Simulation summary

Crystal & Space group & experimental value & Functional & Remark & Result \\
\hline
GaMg$_{2}$Ni$_{2}$ & C2/c, monoclinic & - & DFT (r2SCAN) & - & electrons per atom (filled shells, Ni 3d) 9.0; band centre from the Fermi level (filled shells, Ni 3d) -1.76 eV; electrons per atom (filled shells, Ga 4s) 1.5; band centre from the Fermi level (filled shells, Ga 4s) -6.84 eV; electrons per atom (filled shells, Ga 4p) 3.1; band centre from the Fermi level (filled shells, Ga 4p) -3.34 eV \\
Au$_{8}$YZn$_{2}$ & C2/m, monoclinic & - & DFT (r2SCAN) & - & volume 17.7 Å³ per atom \\
RaSr2Bi2 & P-3m1 & - & r²SCAN+rVV10 & - & field gradient Vzz (Ra) 1.98 ×10²¹ V/m²; field gradient's asymmetry (Ra) 0.00; field gradient Vzz (Sr) 1.97 ×10²¹ V/m²; field gradient's asymmetry (Sr) 0.00; quadrupole coupling size (Sr) 14.5 MHz; highest NQR line (Sr) 2.42 MHz \\
TlAlS2 & C2/c & - & r²SCAN+rVV10 & - & calculated least direct gap with spin-orbit coupling 2.01 eV \\
BiSr$_2$H & #129 & - & r²SCAN+rVV10 & - & electron mass (in the ab plane) 0.57 m_e; electron mass (along c) 0.41 m_e \\
AlSr$_{3}$ & Cmcm, orthorhombic & - & DFT (r2SCAN) & - & volume 43.9 Å³ per atom \\
Cu$_{4}$LaRh$_{2}$ & I4/mmm, tetragonal & - & DFT (r2SCAN) & - & reflectance (450 nm) 50 %; reflectance (550 nm) 54 %; reflectance (633 nm) 57 %; reflectance (650 nm) 57 % \\
Pb2HgF6 & Immm & - & DFT (r2SCAN) & - & elastic constant (C44) 9.0 GPa; elastic constant (C55) 25.4 GPa; elastic constant (C66) 11.4 GPa \\
AgBa$_{2}$BrO$_{2}$ & R$\bar{3}$m, rhombohedral & - & r²SCAN+rVV10 & - & energy of formation -2.17 eV per atom \\
TiNi6Zn5 & P2/m & - & DFT (r2SCAN) & - & mean Bader basin volume (Ti) 9.2 Å³; mean Bader basin volume (Ni) 12.6 Å³; mean Bader basin volume (Zn) 11.4 Å³ \\
Ca2Ni2Zn15 & R-3m & - & DFT (r2SCAN) & - & permittivity at 633 nm (ε1) -12; permittivity at 633 nm (ε2) 22 \\
AgCl$_{9}$Mn$_{2}$Tl$_{3}$ & P$\bar{3}$m1, trigonal & - & r²SCAN+U+rVV10 & - & states at Fermi level with spin-orbit coupling 0.13 per eV per atom \\
ordered Hf$_{0.2}$Zr$_{0.8}$Zn & P4/mmm, tetragonal & - & DFT (r2SCAN) & - & elastic constant (C11) 155 GPa; elastic constant (C12) 97.5 GPa; elastic constant (C13) 98.2 GPa; elastic constant (C33) 155 GPa; elastic constant (C44) 80.4 GPa; elastic constant (C66) 80.3 GPa \\
NiRhZnZr & I$\bar{4}$m2, tetragonal & - & DFT (r2SCAN) & - & states at the Fermi level per eV per atom of its element (Zr 4d) 0.53; states at the Fermi level per eV per atom of its element (Ni 3d) 0.24; states at the Fermi level per eV per atom of its element (Rh 4d) 0.20; states at the Fermi level per eV per atom of its element (Zn 3d) 0.009 \\
Hf$_{3}$MgRh$_{4}$ & R$\bar{3}$m, rhombohedral & - & DFT (r2SCAN) & elastically unstable & elastic constant (C11) 240 GPa; elastic constant (C12) 165 GPa; elastic constant (C13) 128 GPa; elastic constant (C33) 274 GPa; elastic constant (C44) 0.6 GPa; elastic constant (C14) -41.1 GPa \\
BNO$_{10}$Pb$_{6}$ & Pmmn, orthorhombic & - & r²SCAN+rVV10 & - & energy above hull 0.0 meV/atom; cohesive energy 4.58 eV/atom; density 7.84 g/cm³; formation energy with spin-orbit coupling -1.261 eV/atom \\
CoO$_{8}$RbTc$_{2}$ & P$\bar{3}$, trigonal & - & hybrid DFT (HSE06) & - & calculated band gap 0.14 eV \\
AcNa$_{3}$S$_{6}$Y$_{2}$ & C2/m, monoclinic & - & r²SCAN shifted to the HSE06 gap & - & refractive index at long wavelengths 2.17; electronic permittivity 4.73; refractive index at 589 nm 2.27; birefringence at long wavelengths 0.099; birefringence at 589 nm 0.119; Abbe number 16 \\
Cs$_2$Al$_2$GeSi & P4mm & - & DFT (r2SCAN) & - & interband ε2 (0.5 eV) 0.35; interband ε2 (0.75 eV) 1.8; interband ε2 (1 eV) 5.8; interband ε2 (1.25 eV) 5.3; interband ε2 (1.5 eV) 3.0; interband ε2 (2 eV) 6.7 \\
GaC$_{5}$NH$_{5}$I$_{3}$ & P$\bar{1}$, triclinic & - & hybrid DFT (HSE06) & - & calculated band gap 3.87 eV \\
ReSiTa & P$\bar{6}$2m, hexagonal & - & DFT (r2SCAN) & - & resistivity times mean free path along worst axis 21.1 ×10⁻¹⁶ Ω m² \\
AlNbNi$_{6}$ & P$\bar{6}$m2, hexagonal & - & DFT (r2SCAN) & - & energy of formation -0.32 eV per atom \\
4H-copper & P6$_{3}$/mmc, hexagonal & Cu (Fm-3m): shear modulus = 46 GPa (298 K, annealed), Poisson's ratio = 0.34 (isotropic); Cu (cubic, Fm-3m): density = 8.92 g/cm³ (293 K); Cu (fcc, Fm-3m): Young's modulus = 130 GPa (298 K), bulk modulus = 140 GPa & DFT (r2SCAN) & - & shear modulus 55.7 GPa; Young's modulus 150 GPa; Poisson ratio 0.35; density 9.22 g/cm³; hydrostatic bulk modulus 163 GPa; universal anisotropy index 0.35 \\
CrN$_{3}$Th$_{2}$ & Immm, orthorhombic & - & DFT (r2SCAN) & - & mean Bader charge (Cr) 0.89 e; mean Bader charge (Th) 2.23 e; mean Bader charge (N) -1.78 e \\